We ran r2SCAN+rVV10 on Be₃Bi₂P₄ (space group P1̄, No. 2) and found that its volume is 20 Å³/atom. We ran r2SCAN+U on NiGeWO6 (space group Pbcn) and found that its density is 7.45 g/cm³ and its energy above competing phases is 23 meV/atom. We ran r2SCAN on Cs₂NiO₃ (space group Cmce, No. 64) and found that its largest atomic moment is 1.79 μB, its magnetisation is 0.00 T and its lead of parallel spins over the best other order is -253 meV per magnetic atom. We ran r2SCAN+U on CoMnNd₂O₆ (space group P2₁/c, No. 14) and found that its density is 7.13 g/cm³ and its energy above competing phases is -65 meV/atom.